Calculated properties

formula	system	theory	remark	result
amorphous Si₃₆N₂₂C₂₈H₅₄ (SiCN:H, [H] = 39 at.%)	reaction Si-C + H2O → Si-OH + H-C of one molecule with one Si-C bond, at one 1.9 Å bond picked as typical, with the attacked Si bonded to 1 N and 3 C, and the leaving C to 1 H and 3 Si at angles of 104°, 110° and 121° to the bond, with the molecule beside it, before it reacts	r2SCAN+rVV10	the glass is a bond-switching model	distance from the attacked Si to the leaving C 1.90 Å; distance from the attacked Si to the molecule's O 2.93 Å; distance from the molecule's O to the transferred H 0.97 Å; distance from the leaving C to the transferred H 3.28 Å
bridged organosilica glass (SiCOH) with 25% CH₂ and 75% O bridges (simulated as Si₃₂C₁₆O₄₈H₃₂)	reaction Si-C + HCl → Si-Cl + H-C of one molecule with one Si-C bond, at one 1.87 Å bond picked for a low transition state, with the attacked Si bonded to 2 O and 2 C, and the leaving C to 2 H and 2 Si at angles of 109°, 110° and 111° to the bond, in the product	r2SCAN+rVV10	the glass is a bond-switching model	distance from the attacked Si to the leaving C 4.13 Å; distance from the attacked Si to the molecule's Cl 2.06 Å; distance from the molecule's Cl to the transferred H 2.56 Å; distance from the leaving C to the transferred H 1.09 Å
hydrogenated a-SiC containing 42 atom % H (Si₄₀C₄₄H₆₀ supercell)	reaction Si-C + NH3 → Si-NH2 + H-C of one molecule with one Si-C bond, at one 1.91 Å bond picked for a low transition state and for a low product, with the attacked Si bonded to 1 H and 3 C, and the leaving C to 1 H and 3 Si at angles of 101°, 103° and 131° to the bond, with the molecule beside it, before it reacts	r2SCAN+rVV10	the glass is a bond-switching model	distance from the attacked Si to the leaving C 1.92 Å; distance from the attacked Si to the molecule's N 3.75 Å; distance from the molecule's N to the transferred H 1.02 Å; distance from the leaving C to the transferred H 4.16 Å
amorphous SiOCN with 11% H (modelled as Si40O40N18C10H14)	reaction Si-C + H2 → Si-H + H-C of one molecule with one Si-C bond, at one 1.98 Å bond picked for a low transition state, with the attacked Si bonded to 2 O, 1 N and 1 C, and the leaving C to 2 H and 2 Si at angles of 97°, 109° and 140° to the bond, with the molecule beside it, before it reacts	r2SCAN+rVV10	the glass is a bond-switching model	distance from the attacked Si to the leaving C 1.98 Å; distance from the attacked Si to the molecule's attacking H 5.55 Å; distance from the molecule's attacking H to the transferred H 0.75 Å; distance from the leaving C to the transferred H 5.08 Å